1. amorphous oxide with a metal composition of In:Ga:Zn = 2:1:3, O atom (neighbours Ga at 1.97 Å (which has 4 O), Zn at 1.98 Å (3 O), Zn at 1.98 Å (4 O), Zn at 2.06 Å (4 O); 2.48 Å from the defect) at an O vacancy (charge +1; the missing O was bonded to 2 In, 1 Ga and 1 Zn; nearest metals In at 1.9 Å, Zn at 2.2 Å, Ga at 2.3 Å, In at 2.8 Å and Zn at 3.7 Å): DFT (r2SCAN) (remark: a learned potential made the glass; this form is never the stable one in HSE06) integrated s spin density within the atom's PAW sphere 0.005 electrons, p-orbital spin population in the atom's PAW sphere 0.043 electrons
2. a-InGaZnO4, Zn atom (neighbours O at 1.91, 1.93 and 1.95 Å; nearest metal In at 2.92 Å; 2.03 Å from the defect) at an O vacancy (charge +1; the missing O was bonded to 1 In and 3 Zn; nearest metals Zn at 2.0 Å, In at 2.1 Å, Zn at 2.2 Å, Zn at 2.5 Å and Zn at 3.4 Å): DFT (r2SCAN) (remark: a learned potential made the glass; it may ionize in a larger cell; this form is never the stable one in HSE06) integrated s spin density within the atom's PAW sphere 0.011 electrons, p-orbital spin population in the atom's PAW sphere 0.009 electrons, d-orbital spin population in the atom's PAW sphere 0.006 electrons
3. amorphous indium zinc oxide with an atomic In:Zn ratio of 1:2, In atom (neighbours O at 2.07, 2.12, 2.14, 2.19 and 2.24 Å; nearest metal Zn at 3.04 Å; 3.31 Å from the defect) at interstitial H (charge 0; as H on metal; nearest metals Zn at 1.7 Å, Zn at 1.8 Å, Zn at 2.5 Å, Zn at 3.1 Å and In at 3.3 Å): LAK on r²SCAN geometries (remark: a learned potential made the glass; the structure isn't a minimum in HSE06; this form is never the stable one in HSE06) integrated s spin density within the atom's PAW sphere -0.002 electrons, p-orbital spin population in the atom's PAW sphere -0.002 electrons, d-orbital spin population in the atom's PAW sphere 0.000 electrons
4. amorphous oxide with a metal composition of In:Ga:Zn = 3:1:1, Ga atom (neighbours O at 1.80, 1.85 and 1.85 Å; nearest metal In at 3.02 Å; 1.98 Å from the defect) at an O vacancy (charge +1; the missing O was bonded to 3 In and 1 Ga; nearest metals In at 1.9 Å, Ga at 2.0 Å, In at 2.7 Å, In at 2.7 Å and In at 3.6 Å): LAK on r²SCAN geometries (remark: a learned potential made the glass; this form is never the stable one in HSE06) integrated s spin density within the atom's PAW sphere 0.024 electrons, p-orbital spin population in the atom's PAW sphere 0.045 electrons, d-orbital spin population in the atom's PAW sphere 0.014 electrons
5. amorphous Ga-Zn oxide (Ga:Zn = 1:1), Ga atom (neighbours O at 1.87, 1.89, 1.91, 1.96 and 2.14 Å; nearest metal Zn at 2.78 Å; 4.55 Å from the defect) at an O vacancy (charge +1; the missing O was bonded to 1 Ga and 3 Zn; nearest metals Ga at 1.9 Å, Zn at 2.5 Å, Zn at 2.6 Å, Zn at 2.7 Å and Ga at 3.6 Å): DFT (r2SCAN) (remark: a learned potential made the glass; this form is never the stable one in HSE06) integrated s spin density within the atom's PAW sphere 0.004 electrons, p-orbital spin population in the atom's PAW sphere 0.004 electrons, d-orbital spin population in the atom's PAW sphere 0.002 electrons
6. amorphous oxide with a metal composition of In:Ga:Zn = 1:4:1, In atom (neighbours O at 2.01, 2.08, 2.10, 2.10 and 2.24 Å; nearest metal Ga at 3.00 Å; 3.69 Å from the defect) at an O vacancy (charge +1; the missing O was bonded to 2 Ga; nearest metals Ga at 1.9 Å, Ga at 2.4 Å, Zn at 2.7 Å, Ga at 2.9 Å and Zn at 3.0 Å): DFT (r2SCAN) (remark: a learned potential made the glass; this form is never the stable one in HSE06) integrated s spin density within the atom's PAW sphere 0.002 electrons, p-orbital spin population in the atom's PAW sphere 0.000 electrons, d-orbital spin population in the atom's PAW sphere 0.000 electrons
7. amorphous oxide with a metal composition of In:Ga:Zn = 1:1:4, O atom (neighbours Ga at 1.85 Å (which has 4 O), Zn at 1.93 Å (3 O), Zn at 2.23 Å (4 O), In at 2.37 Å (5 O); 3.3 Å from the defect) at an O vacancy (charge +1; the missing O was bonded to 4 Zn; nearest metals Zn at 1.9 Å, Zn at 1.9 Å, Zn at 2.7 Å, Zn at 2.7 Å and Zn at 3.4 Å): LAK on r²SCAN geometries (remark: a learned potential made the glass; it may ionize in a larger cell; this form is never the stable one in HSE06) integrated s spin density within the atom's PAW sphere 0.004 electrons, p-orbital spin population in the atom's PAW sphere 0.042 electrons
8. amorphous gallium zinc oxide with an atomic Ga:Zn ratio of 5:1, Ga atom (neighbours O at 1.82, 1.85, 1.87 and 1.87 Å; nearest metal Ga at 2.79 Å; 4.12 Å from the defect) at an O vacancy (charge +1; the missing O was bonded to 3 Ga; nearest metals Ga at 1.6 Å, Ga at 2.3 Å, Ga at 2.5 Å, Ga at 2.9 Å and Ga at 3.3 Å): DFT (r2SCAN) (remark: a learned potential made the glass; it may ionize in a larger cell; this form is never the stable one in HSE06) integrated s spin density within the atom's PAW sphere 0.007 electrons, p-orbital spin population in the atom's PAW sphere 0.004 electrons, d-orbital spin population in the atom's PAW sphere 0.001 electrons
9. amorphous gallium zinc oxide with an atomic Ga:Zn ratio of 1:5, Zn atom (neighbours O at 1.91, 1.94, 1.97 and 2.02 Å; nearest metal Zn at 2.97 Å; 3.43 Å from the defect) at an O vacancy (charge +1; the missing O was bonded to 2 Ga and 1 Zn; nearest metals Ga at 1.6 Å, Zn at 1.8 Å, Ga at 2.1 Å, Zn at 3.4 Å and Zn at 3.4 Å): HSE06 on r²SCAN geometries (remark: a learned potential made the glass; this form is never the stable one in HSE06) integrated s spin density within the atom's PAW sphere -0.002 electrons, p-orbital spin population in the atom's PAW sphere -0.002 electrons, d-orbital spin population in the atom's PAW sphere 0.001 electrons
10. amorphous oxide with a metal composition of In:Ga:Zn = 1:1:2, H atom (neighbours Zn at 1.64 Å (which has 3 O), Zn at 1.84 Å (4 O); nearest O at 2.31 and 2.56 Å) at an O vacancy holding one H (charge 0; as H on metal; the missing O was bonded to 1 In, 1 Ga and 2 Zn; nearest metals In at 2.0 Å, In at 2.0 Å, Zn at 2.1 Å, Ga at 2.6 Å and Zn at 3.3 Å): DFT (r2SCAN) (remark: a learned potential made the glass; it may ionize in a larger cell; this form is never the stable one in HSE06) integrated s spin density within the atom's PAW sphere 0.004 electrons
11. amorphous In-Ga oxide (In:Ga = 1:1), O atom (neighbours Ga at 1.87 Å (which has 3 O), Ga at 1.94 Å (4 O), In at 2.04 Å (4 O); 2.58 Å from the defect) at an O vacancy (charge +1; the missing O was bonded to 1 In and 2 Ga; nearest metals Ga at 1.8 Å, Ga at 1.9 Å, In at 2.3 Å, In at 3.5 Å and Ga at 3.6 Å): HSE06 on r²SCAN geometries (remark: a learned potential made the glass; this form is never the stable one in HSE06) integrated s spin density within the atom's PAW sphere 0.007 electrons, p-orbital spin population in the atom's PAW sphere 0.053 electrons
12. a-Ga2O3, Ga atom (neighbours O at 1.86, 1.88, 1.88 and 1.90 Å; nearest metal Ga at 2.89 Å; 4.12 Å from the defect) at an O vacancy holding one H (charge 0; as H on metal; the missing O was bonded to 2 Ga; nearest metals Ga at 1.2 Å, Ga at 2.2 Å, Ga at 3.2 Å, Ga at 3.5 Å and Ga at 3.5 Å): DFT (r2SCAN) (remark: a learned potential made the glass; this form is never the stable one in HSE06) integrated s spin density within the atom's PAW sphere 0.005 electrons, p-orbital spin population in the atom's PAW sphere 0.004 electrons, d-orbital spin population in the atom's PAW sphere 0.000 electrons